Q: What does r2SCAN+rVV10 give for a 2D sheet of Sb$_{2}$SeTe$_{2}$ [R$\bar{3}$m] (1-layer) (remark: doubtful)?
A: The electron affinity is 4.06 eV.

Task: estimate the LDA result for a 2D sheet of MoTe$_{4}$Br [P$\bar{1}$] (2-layer-thick film).
Answer: electron affinity 4.09 eV

Task: estimate the rev-vdW-DF2 result for a 2D sheet of InSb$_{3}$Se$_{3}$TeS$_{2}$ (remark: doubtful).
Answer: electron affinity 4.75 eV

Task: estimate the GGA-PBE result for GaAlB$_{2}$N$_{4}$(11$\bar{2}$0) [P3m1] (5.8 Å thick film).
Answer: electron affinity 3.07 eV